We ran r²SCAN on the (11-20) facet of ZnMoF6 (zinc molybdenum fluoride) (R-3) (7.8 Å film) and found that its average nearest-neighbor distance is 1.920 Å, its distance between the top and bottom atomic planes of the slab is 7.228 Å and its minimum distance between any two atoms is 1.852 Å. We ran GGA-PBEsol on the (100) facet of ScGeO (P4/nmm) (9.2 Å film) and found that its surface energy per unit area is 1.1 J/m2. When the (010) facet of NiAsS (Pca21) (11.2 Å film) is calculated with LDA, the WF is 4.9 eV. When intermetallic CaYPt2 (Amm2) is calculated with GGA-PBEsol (remark: without LO-TO splitting), the top zone-centre optical mode is 213 1/cm. When neutral antisite yttrium on the scandium sublattice (YSc) (site 3 of 5) in Y3Sc5N8 (yttrium scandium nitride) (Pm) (32-atom cell, from the pure elements) is calculated with GGA-PBEsol, the E_f is 0.6 eV. We ran HISS on Y6Pd4MgGa (I4/mmm) and found that its near-Fermi-level density of states (DOS, window half-width ≈ 0.4 eV) is 0.481 states/eV per atom, its highest Γ-point phonon frequency of the simulation cell is 257.8 1/cm and its E_mix (ref. Y3Pd2Mg and Y3Pd2Ga, both P4/mmm) is -1.86 meV/atom. When ZnWN2 (zinc tungsten nitride) (P63/mmc) is calculated with HSE, the calculated band gap E_g is 0.9 eV. We ran HSE on the (010) surface of Ag2AuGaF6 (C2/m) (4.3 Å film) and found that its calculated band gap E_g is 3.5 eV. We ran r²SCAN on a magnesium atom occupying a silicon lattice site (MgSi) in B20 NiSi (1 in 16) and found that its energy of substitution is -0.9 eV. When the (11-20) facet of LuPtP (lutetium platinum phosphide) (P-6m2) (10.1 Å film) is calculated with HSE12s+SOC, the near-Fermi-level density of states (DOS, window half-width ≈ 0.2 eV) is 0.269 states/eV per atom. When the (001) facet of intermetallic NbAu4 (I4/mmm) (10.2 Å film) is calculated with HSE, the near-Fermi-level density of states (DOS, window half-width ≈ 0.2 eV) is 0.332 states/eV per atom. When Ga2SeS (Pmn21) is calculated with sX-LDA, the calculated band gap E_g is 1.8 eV. We ran r²SCAN on the (11-20) facet of AuCoO2 (gold cobalt oxide) (R-3m) (12.9 Å film) and found that its WF is 4.9 eV. When the (001) facet of RaAg2SnSe4 (radium silver tin selenide) (I222) (8.5 Å film) is calculated with HSE, the average nearest-neighbor distance is 2.650 Å, the distance between the top and bottom atomic planes of the slab is 7.355 Å and the minimum distance between any two atoms is 2.501 Å. When Co2Ni (I41/amd) is calculated with GGA-PBEsol, the aggregate shear-wave velocity V_S is 3.610 km/s and the Debye characteristic temperature from elastic data is 549.0 K. We ran GGA-PBEsol on the (100) facet of intermetallic MgLaSn (I4/mmm) (4.5 Å film) and found that its surface energy per unit area is 1.0 J/m2.